{"formula": "Ta_Mo–H_ad complex in free-standing monolayer 2H-MoTe2", "xc": "DFT-HSE06", "remark": "the same atoms are lower as another defect; a lower bound, as the guest's own compounds aren't counted; not checked against measurements", "E_form (neutral, Mo-rich, Ta ref. bcc Ta, H ref. H2 gas) [eV]": 0.23, "E_form (neutral, Te-rich, Ta ref. bcc Ta, H ref. H2 gas) [eV]": -0.77}
{"formula": "Ti_Mo–H_ad complex in free-standing monolayer 2H-MoS2", "xc": "rev-vdW-DF2", "remark": "the same atoms are lower as another defect; not checked against measurements", "formation energy when neutral (from hcp Ti, H2 gas and bcc Mo) [eV]": 0.12}
{"formula": "Os-for-W substitution in a freestanding 2H-phase WSe2 monolayer", "xc": "rev-vdW-DF2", "remark": "not checked against measurements", "neutral defect formation energy referenced to hcp Os and bcc W [eV]": 2.57}
{"formula": "vanadium substituent on the S sublattice of unsupported monolayer 2H-WS2", "xc": "rev-vdW-DF2", "remark": "not checked against measurements", "formation energy of the neutral defect with respect to body-centered cubic vanadium and α-sulfur [eV]": 4.42}